Calculated properties

La3Ga2Sn2 [Immm] was studied in r²SCAN, where its average QTAIM charge of La equals 1.32 e, its average QTAIM charge of Ga equals -0.73 e and its average QTAIM charge of Sn equals -1.24 e. K2ScCrO4 [P2/m] was studied in r2SCAN+U, where its average QTAIM charge of K equals 0.81 e, its average QTAIM charge of Sc equals 2.06 e, its average QTAIM charge of Cr equals 1.82 e and its average QTAIM charge of O equals -1.37 e. Within r2SCAN+U, Ba2W3O10 [C2/m] is found to have an average QTAIM charge of Ba of 1.66 e, an average QTAIM charge of W of 2.96 e and an average QTAIM charge of O of -1.22 e. Fr4TlF5 [I4] was studied in r²SCAN, where its average QTAIM charge of Fr equals 0.90 e, its average QTAIM charge of Tl equals 0.79 e and its average QTAIM charge of F equals -0.88 e. SrCa5Zn6 [Cmmm] was studied in r²SCAN, where its average QTAIM charge of Sr equals 1.22 e, its average QTAIM charge of Ca equals 1.29 e and its average QTAIM charge of Zn equals -1.28 e. LiTlPuCl6 [P-31c] was studied in r2SCAN+U, where its average QTAIM charge of Li equals 0.92 e, its average QTAIM charge of Tl equals 0.82 e, its average QTAIM charge of Pu equals 2.30 e and its average QTAIM charge of Cl equals -0.67 e. Within r2SCAN+rVV10, Sr2UP3 [C2/m] is found to have an average QTAIM charge of Sr of 1.43 e, an average QTAIM charge of U of 1.86 e and an average QTAIM charge of P of -1.57 e. Within r²SCAN, Sr6GeO8 [Fm-3m] is found to have an average QTAIM charge of Sr of 1.55 e, an average QTAIM charge of Ge of 2.37 e and an average QTAIM charge of O of -1.46 e.